DFT results

r²SCAN, initial state alone run on HgMgTe2 [I-42d], element: Te finished: mean initial-state estimate of the Te 3d5/2 binding energy = 570.96 eV, range of the initial-state estimates of Te 3d5/2 over the sites = 0.00 eV